According to GGA-PBEsol, TiVCrMn (F-43m) has an electronic DOS in a window of about ±0.4 eV centered on the Fermi energy of 1.163 states/eV per atom. According to r²SCAN, a (11-20) film of V2AlC (about 7 Å thick (on the ordered crystal's own axes), with Si for the outermost Al) has an electronic DOS in a window of about ±0.2 eV centered on the Fermi energy of 0.566 states/eV per atom.